| formula | space group | case | functional | remark | surface energy [J/m2] | experimental value |
|---|---|---|---|---|---|---|
| AlCu2 | P63/mmc, hexagonal | (21-30) slab | r2SCAN | - | 1.51 | - |
| ErYAl2O6 | Pmc21 | (211) surface | r2SCAN | - | 1.72 | - |
| CIn2Th3 | Cmmm, orthorhombic | (100) slab | r2SCAN | - | 0.99 | - |
| bcc Co | - | (321) slab | r2SCAN | - | 2.72 | Co (phase not stated): mean surface energy = 2.282 J/m² (high temperature, printed temperature unit doubtful) |
| As2MnTi | P-3m1, trigonal | (01-11) slab | r2SCAN | - | 1.10 | - |
| Co2FeSc | Fm-3m, cubic | (331) slab | r2SCAN | - | 2.14 | - |
| Ga11Se16 | P-4m2 | (001) surface | r2SCAN | - | 0.23 | - |
| Sc2GeTe4 | C2/m | (40-1) surface | r2SCAN+rVV10 | - | 0.37 | - |
| LuWN2 | Pnma | (012) surface | r2SCAN+rVV10 | - | 2.36 | - |
| CaO7Si2Zr | C2, monoclinic | (11-1) slab | r2SCAN+rVV10 | - | 1.68 | - |
| NaMg(SO4)F·2H2O | P21/m | (001) surface | r2SCAN | - | 0.29 | - |
| Cl9K2Ta3 | C2/m, monoclinic | (010) slab | r2SCAN | - | 0.12 | - |
| stannite CdCu2SnTe4 | - | (001) slab | r2SCAN+rVV10 | may be polar | 0.90 | - |
| AgBi3O6 | P2/m, monoclinic | (10-1) slab | r2SCAN | - | 0.37 | - |
| LiSbO3 | R3c | (10-14) surface | r2SCAN | may be polar | 1.77 | - |
| Au3Ca2Ga2 | Cmcm, orthorhombic | (111) slab | PBEsol | - | 0.93 | - |
| Au2Mg3Tm | Pmc21, orthorhombic | (102) slab | r2SCAN | - | 0.94 | - |
| Hf3Sc | P63/mmc, hexagonal | (20-21) slab | r2SCAN | - | 1.84 | - |
| La2NiP2 | P63/mmc, hexagonal | (10-12) slab, no spin | r2SCAN | - | 1.08 | - |
| AsSSc | Pnma, orthorhombic | (210) slab | r2SCAN+rVV10 | - | 0.82 | - |
| La2MgO12Sr2Ti3 | P1, triclinic | (111) slab | r2SCAN | - | 1.33 | - |
| AlCa2O4 | I4/mmm, tetragonal | (001) slab | r2SCAN | - | 0.84 | - |
| BaAg2GeTe4 | I222 | (010) surface | r2SCAN | - | 0.21 | - |
| Ga2NiZr6 | P-62m, hexagonal | (0001) slab | r2SCAN | - | 1.81 | - |
| B2 HfOs | - | (210) slab | r2SCAN | - | 3.10 | - |
| Co2Fe | I4/mmm, tetragonal | (103) slab | r2SCAN | - | 2.60 | - |
| C2FeN2S2 | C2/m, monoclinic | (111) slab | r2SCAN | - | 0.12 | - |
| As2Ni4Sm | P42/mnm, tetragonal | (221) slab, no spin | r2SCAN | - | 1.37 | - |
| monoclinic FeGe | - | (31-1) slab | r2SCAN | - | 1.38 | - |
| In3Tm2 | P4/m, tetragonal | (210) slab | r2SCAN | - | 0.96 | - |
| SrPdIn | Pnma | (112) surface | r2SCAN | - | 0.78 | - |
| MnO6SbSr2 | I4/m, tetragonal | (110) slab | r2SCAN | may be polar | 1.33 | - |